crystal, space group, case, theory, volume [Å³/atom]
orthorhombic LaMg4Tl2, Pnnm, spin polarization neglected, r²SCAN, 25.2